| crystal | symmetry | case | functional | remark | binding energy Eb in the most energetically favorable arrangement identified (positive values indicate attraction) [eV] |
|---|---|---|---|---|---|
| Mo | Im-3m | Cl–Cl solute pair (both atoms on Mo lattice sites), supercell with 108 lattice sites | RPBE on rescaled r²SCAN geometries | the same calculation in r2SCAN missed its lab check on indium's pairs in Cu and Ag; the two sharing one site, which wasn't tried, may be lower | 0.876 |